Computed values

## Nb7C2N5 [Immm], -1% biaxial strain in the (010) plane
PBEsol results
V/N: 10.5 Å³/atom

## cubic rubidium uranium bromide (Rb₂UBr₆) [#225]
HSE06 results
ΔEf: -1.81 eV atom⁻¹

## trigonal ReMo₂S₃Se₃ [#156]
LDA results
remark: doubtful: it includes the strain energy of another functional's geometry
ΔEf: -0.71 eV atom⁻¹

## TiVS2Se2 [P-3m1]
LDA results
remark: doubtful
arithmetic mean of the Voigt and Reuss shear moduli: 40.74 GPa
modulus of elasticity (Hill average): 97.54 GPa
C11: 165.1 GPa
C12: 33.56 GPa
C13: 19.02 GPa
C33: 63.49 GPa

## tetragonal intermetallic YPdAl₅ [#123]
HSE06 results
minimum optical phonon frequency ω_min at the Γ point (imaginary modes negative): 134.9 1/cm

## rhombohedral Au₃TeO₃F₃ [#146]
r²SCAN results
ΔEf: -0.64 eV atom⁻¹

## tetragonal intermetallic Ti₂CoCu [#139]
LDA (VWN) results
DOS within ~0.2 eV of EF: 1.211 states/eV per atom
largest atomic spin magnetic moment: 0.000 μ_B

## trigonal LaScAg₂Cd₂P₄ [#156]
PBEsol results
directional harmonic mean hole mass ⟨1/mh*⟩⁻¹: 0.176 m0

## Pt2RhCoAl4 [Cmmm]
PBEsol results
bulk elastic modulus: 203 GPa

## orthorhombic barium gallium silicide (Ba₄Ga₃Si) [#25]
MACE-MPA-0 (machine-learned potential) results
remark: without LO-TO splitting
ω_max(Γ): 193 1/cm

## Mg4ZrNbFe2Rh8 [I4/mmm]
PET-OMat-S (machine-learned potential) results
arithmetic mean of the Voigt and Reuss shear moduli: 67.42 GPa
modulus of elasticity (Hill average): 177.1 GPa
C11: 225.6 GPa
C12: 119.2 GPa
C13: 125.9 GPa
C33: 228.2 GPa

## trigonal intermetallic Co₄Pd₃Ni₃ [#156], uniaxially strained by +1% along [112̄0]
r²SCAN results
DOS within ~0.2 eV of EF: 1.010 states/eV per atom
spin polarisation near the Fermi level: -71.79 %
largest atomic spin magnetic moment: 2.068 μ_B